Simulation summary

- bare RuAl(110), C atom (in C8H12Pt; bonded to H and 2 C, and to Ru of the surface; C-C 1.46 to 1.47 Å, C-surface Ru 2.16 Å) of reacted Pt(MeCp)Me3 (split into C8H12Pt (on Al and Ru), CH3 (on Al and Ru) and H (on Ru)), coverage 1.00 per nm²: r²SCAN+rVV10 (remark: other products may be lower) bond length C-H 1.19 Å, height above the adsorbate-free surface's top heavy atom 2.0 Å
- gas-phase ion-pair formation e⁻ + SiH(NHMe) → Si(NHMe)⁺ + H⁻ + e⁻: PBE0-D3(BJ)//ωB97X-D3(BJ) (remark: not checked against measurements) thermochemical threshold energy at 0 K 9.23 eV
- HF adsorbed on Si/Ti-terminated C54-TiSi2(131) (axes a < b < c): rev-vdW-DF2 (remark: this method missed its lab check on binding energies) harmonic free energy of adsorption at 10 Pa (200 °C) 0.20 eV, harmonic free energy of adsorption at 10 Pa (300 °C) 0.41 eV, harmonic free energy of adsorption at 10 Pa (400 °C) 0.63 eV
- surface reaction Al(N(CH3)2)3(ads) + Ti(CH3)Cl3(ads) → Al(N(CH3)2)3Cl(ads) + Ti(CH3)Cl2(ads) on Al-terminated γ-TiAl(110): RPBE//rev-vdW-DF2 (remark: this method puts whole depositions too far uphill; may include the slab's own magnetism) reaction energy (each species adsorbed separately) 0.38 eV
- the reaction SiClCH3* → CH3* + SiCl* on Si-terminated hexagonal MoSi2(10-11): rev-vdW-DF2 (remark: not checked against measurements) reaction energy (each species adsorbed separately) -0.16 eV
- the reaction RuH2(PF3)3* → RuH2(PF3)2* + PF3* on Ru/Si-terminated CsCl-type RuSi(110): harmonic transition-state theory on r²SCAN+rVV10//rev-vdW-DF2 (remark: the same calculation in rev-vdW-DF2 missed its lab check on barriers) log10 of the forward rate constant in s⁻¹ (200 °C) 5.0, log10 of the forward rate constant in s⁻¹ (300 °C) 6.2, log10 of the forward rate constant in s⁻¹ (400 °C) 7.1, log10 of the backward rate constant in s⁻¹ (300 °C, per site at unit coverages) 0.2
- hydroxylated wurtzite ZnO(0001), with 5.6 bridging OH per nm², reaction O-ZnEt* → O-ZnH* + CH2=CH2 (β-hydride elimination; following O-H* + ZnEt2 → O-ZnEt* + C2H6; the grafted Zn is bonded to one O and one OH of the surface), 1.08 nm² cell: r²SCAN+rVV10 (remark: the polar slab has an unscreened field) length of the new Zn-H bond in the product 1.64 Å
- isolated Ni⁰–Br⁰ atom pair, lowest electronic state found, head-on collision, by centre-of-mass energy: scalar-relativistic Hartree-Fock (remark: not checked against measurements) distance of closest approach (at 1 eV) 1.829 Å, distance of closest approach (at 3 eV) 1.724 Å, distance of closest approach (at 10 eV) 1.514 Å, distance of closest approach (at 30 eV) 1.278 Å, distance of closest approach (at 100 eV) 1.008 Å, distance of closest approach (at 300 eV) 0.797 Å